Simulation summary

formula; symmetry; system; method; remark; result; lab value
CdPb₅S₆; P-3m1; -; DFT (PBEsol); -; "elastic stiffness constant C13 49.64 GPa; elastic stiffness constant C33 90.36 GPa; elastic stiffness constant C44 38.71 GPa; Poisson's ratio (Voigt–Reuss–Hill average) 0.310; polycrystalline longitudinal sound velocity 3.650 km s⁻¹; polycrystalline shear wave velocity 1.915 km s⁻¹"; -
SrCaAg4Al4; Imma; -; hybrid DFT (HSE06); -; ΔH_f -0.2 eV per atom; -
Al2AsSb; Cm; Bi substituting for Sb (site 1 of 3), 1 in 8; DFT (PBEsol); -; electronic DOS in a window of about ±0.4 eV centered on the Fermi energy 0.328 states/eV per atom; -
Al₈ZnNi₆; R-3; neutral O in an interstitial position, supercell of 60 atoms; DFT (PBEsol); doubtful; electronic DOS in a window of about ±0.4 eV centered on the Fermi energy 0.335 states/eV per atom; -
Ag₃Co₄Ru; P1; -; DFT (r2SCAN); doubtful: it relaxed to a cell whose proportions differ from the given one's by over 8%; magnetic moment 1.2 Bohr magnetons per atom; -
Ta₂Te₃; P2₁/m; -; r2SCAN+D3(BJ)+SOC; doubtful: it includes the strain energy of another functional's geometry; ΔH_f -0.4 eV per atom; -
In₂Nb₅(100) slab; C2/m; 9.9 Å thin film; HISS; -; electronic DOS in a window of about ±0.2 eV centered on the Fermi energy 0.652 states/eV per atom; -
Sn₂Au(001) slab; C2/c; 8.6 Å thin film; DFT (PBEsol); -; calculated bandgap energy 0.0 eV; bulk Sn2Au (Pbca): band gap = 0 eV (a metal, no gap)